First-principles data

Within DFT (PBEsol), InGa5PSb5 [P3m1, no. 156] is found to have a formation energy of -0.10 eV/atom. Within DFT (PBEsol), SnGeC4 [P3m1, no. 156] is found to have a formation energy of 1.11 eV/atom. LiZnIn2 [R-3m] was studied in PET-MAD-S 1.6 (machine-learned potential), where its formation energy equals -0.08 eV/atom. Within r2SCAN+rVV10, ZnSnSeTe [P3m1, no. 156] is found to have a formation energy of -0.38 eV/atom. Ag5Pt2 [I4/mmm, no. 139] was studied in r2SCAN meta-GGA, where its formation energy equals 0.00 eV/atom. Mg2LuWO6 [R3, no. 146] was studied in DFT (PBEsol), where its formation energy equals -2.71 eV/atom. Within r2SCAN+rVV10, Ta4CdC2As [P-6m2, no. 187] (remark: doubtful: it includes the strain energy of another functional's geometry) is found to have a formation energy of -0.53 eV/atom. Within rVV10, C10H10At2N2Pd [C2/m, no. 12] is found to have a formation energy of -0.11 eV/atom. Li3SbSe4 [I4/mmm] was studied in DFT-LDA (remark: doubtful: it includes the strain energy of another functional's geometry), where its formation energy equals -0.67 eV/atom. Within r2SCAN meta-GGA, Ca3CdO4 [Pmmm] is found to have a formation energy of -2.76 eV/atom. Within RPA@PBEsol, ZrCo5 [F-43m] (remark: doubtful: it includes the strain energy of another functional's geometry) is found to have a formation energy of -0.13 eV/atom. Ga2SiO [I-42d, no. 122] was studied in RPA@r2SCAN, where its formation energy equals -0.60 eV/atom. Cs2RbSbF6 [I4/m] was studied in r2SCAN meta-GGA (remark: doubtful: it includes the strain energy of another functional's geometry), where its formation energy equals -2.81 eV/atom. Within HSE06 hybrid DFT, ZrNb2Si2C5 [P3m1, no. 156] (P3m1 ordered phase, 30% dissimilar pairs) (remark: doubtful: it includes the strain energy of another functional's geometry) is found to have a formation energy of -0.01 eV/atom. Within DFT (PBEsol), LaAg4Al2 [I4/mmm, no. 139] is found to have a formation energy of -0.29 eV/atom. Within r2SCAN meta-GGA, AuAg4 [Immm, no. 71] is found to have a formation energy of -0.04 eV/atom. Within vdW-DF2, Ge3SiC4 [Pm, no. 6] (remark: doubtful: it includes the strain energy of another functional's geometry) is found to have a formation energy of 0.92 eV/atom. Within RPA@r2SCAN, Sc2AlBN4 [P-6m2, no. 187] is found to have a formation energy of -0.81 eV/atom. Zr3IrCoNiAl3 [P-62m] was studied in r2SCAN meta-GGA, where its formation energy equals -0.76 eV/atom. Within rev-vdW-DF2, ZrMoSnS6 [Cm] is found to have a formation energy of -0.92 eV/atom. GaAl2N2As [P3m1, no. 156] was studied in vdW-DF2, where its formation energy equals -0.68 eV/atom. V2Co [P-3m1] was studied in PET-OMat-S (machine-learned potential), where its formation energy equals -0.10 eV/atom. MgAg2TeSe4 [Imma, no. 74] (Imma ordered phase, 62% dissimilar pairs) was studied in SCAN+rVV10 (remark: doubtful: it includes the strain energy of another functional's geometry), where its formation energy equals -0.37 eV/atom. Within DFT (PBEsol), MgRuGa [Amm2] is found to have a formation energy of -0.22 eV/atom.